Simulation summary

At the PBEsol on HSE06 geometries level, a Ge dangling bond (backed by three Ge) (charge -1; 2.0 Å into the Ge from the interface; nearest its centre are Ge at 0.0 Å, Ge at 2.5 Å and Ge at 2.5 Å) in a stack of atomistic model 2 of GeO2 on the (001) surface of germanium (remark: atoms' shifts narrowly missed their lab check; one small model of the interface) shows an initial-state Ge 2p binding-energy shift caused by the defect (one atom 3.8 Å from the defect's centre, the higher in value of 2 sorts there) of -0.24 eV, an initial-state O 1s binding-energy shift caused by the defect (one atom 3.9 Å from the defect's centre) of -0.19 eV, an initial-state Ge 2p binding-energy shift caused by the defect (one atom 3.9 Å from the defect's centre) of -0.26 eV, an initial-state Ge 2p binding-energy shift caused by the defect (one atom 4.0 Å from the defect's centre, the lower in value of 2 sorts there) of -0.25 eV, an initial-state Ge 2p binding-energy shift caused by the defect (one atom 4.0 Å from the defect's centre, the higher in value of 2 sorts there) of -0.17 eV and an initial-state Ge 2p binding-energy shift caused by the defect (one atom 4.1 Å from the defect's centre) of -0.26 eV.